Q: What does r²SCAN+rVV10 give for PdF4 (Fdd2)?
A: The magnetization M is 0.00 μ_B/atom.

Task: estimate the r2SCAN result for the (011) Ca₃ErSc₇ThO₁₆ surface (#4).
Answer: E_surf 1.22 J/m2

Q: What does r2SCAN give for MnCo₃Si₆ (#164)?
A: The magnetization M is 0.00 μ_B/atom.

Q: What does r2SCAN give for NaMn₅Ir₄As (#129)?
A: The ρ is 11.42 g/cc, the E_compound − E_competing phases is 21 meV per atom, the energy of cohesion is 4.92 eV per atom and the density of states at the Fermi level is 0.38 per eV per atom.